ZnMnIrO6 in P-31c / r2SCAN+U / EFG Vzz (Ir) 6.40 ×10²¹ V/m² / Ir quadrupolar asymmetry parameter ηQ 0.52 / absolute value of eQV_zz/h at the iridium nucleus 126 MHz / highest-frequency Ir NQR line 65.9 MHz